Na4PtPdF12 (No. 166) / PBE / conduction-band effective mass: 2.63 m₀
Li2BiCl5 (No. 87) / HSE06@PBE / calculated bandgap: 3.05 eV
MgZnO2 (No. 156), -2% biaxial strain in the (0001) plane / PBE (remark: without LO-TO splitting) / ω_max(Γ): 533 cm^-1
AgZnAs (No. 216) / SevenNet-l3i5 (machine-learned potential) / volume per atom: 20.3 Å³/atom
Pb3Si4Ge7 (No. 8) / PET-OMat-S (machine-learned potential) / E_form: 0.19 eV atom⁻¹
Ge9Si5 (No. 160) / PBE (remark: doubtful) / conduction-band effective mass: 0.15 m₀
tetragonal PbTiO3 (P4mm) / GLLB-SC / calculated min. direct gap: 4.214 eV
MnCoPt3Fe3 (No. 115) / PBE / magnetization M: 1.86 μ_B/atom